Simulation summary

Calculations on monoclinic Ga5In2P2As5 (#8) with r²SCAN yield a lattice constant a of 13.44 Å, a lattice constant b of 4.046 Å and a lattice constant c of 12.18 Å.
Calculations on an ultrathin sheet of Y2OBr2 with r²SCAN yield a lattice constant a of 3.906 Å, a lattice constant b of 6.667 Å and a height between the outermost atoms of 6.760 Å.
Calculations on Ni_Pt in orthorhombic PtY2 (#62) (1 in 8) with r²SCAN yield a lattice constant a of 7.126 Å, a lattice constant b of 4.795 Å, a lattice constant c of 8.778 Å, a mean distance from the doped site to its 7 nearest neighbours of 2.914 Å and a change in volume per atom of -0.711 %.
With r²SCAN, we obtain for an ultrathin sheet of ZnSnSSe a lattice constant a of 3.876 Å and a height between the outermost atoms of 4.904 Å.
Calculations on cubic PtLa (#225) with r²SCAN yield a lattice constant a of 6.003 Å, a density of 10.26 g/cm³, a mean distance to the nearest neighbour of 3.002 Å and a shortest distance between two atoms of 3.002 Å.
With r²SCAN, we obtain for rhombohedral CrMo7 (#166) a lattice constant a of 8.810 Å and a lattice constant c of 10.82 Å.
Calculations on a (100) film of ScRhPtIn (about 11 Å thick) with GGA-PBEsol yield a lattice constant a of 4.267 Å, a lattice constant b of 7.245 Å, a mean distance to the nearest neighbour of 2.712 Å and a height between the outermost atoms of 9.169 Å.
With r²SCAN, we obtain for Ag_Ru (site 11 of 11) in trigonal Rh3Ru11 (#156) (9.09% Ag) a lattice constant a of 2.710 Å, a lattice constant c of 30.40 Å, a mean distance from the doped site to its 12 nearest neighbours of 2.807 Å and a change in volume per atom of 1.946 %.
With r²SCAN, we obtain for Na_Si (site 2 of 2) in α-silicon nitride (#159) (1 in 24) a lattice constant a of 7.834 Å, a lattice constant c of 5.655 Å, a mean distance from the doped site to its 4 nearest neighbours of 2.077 Å and a change in volume per atom of 2.520 %.
Calculations on monoclinic LuS2 (#12) with HSE yield a lattice constant a of 8.719 Å, a lattice constant b of 4.185 Å, a lattice constant c of 7.195 Å, a density of 6.075 g/cm³, a mean distance to the nearest neighbour of 2.475 Å and a mean distance from S to its nearest neighbour of 2.370 Å.
Calculations on tetragonal PdPt14Mn (#123) with r²SCAN yield a lattice constant a of 5.540 Å and a lattice constant c of 7.919 Å.
Calculations on Pb_Ag (site 2 of 3) in monoclinic Ag4SiSe4 (#8) (1 in 16) with GGA-PBEsol yield a lattice constant a of 9.241 Å, a lattice constant b of 8.725 Å, a lattice constant c of 6.672 Å, a mean distance from the doped site to its 7 nearest neighbours of 3.029 Å and a change in volume per atom of 2.456 %.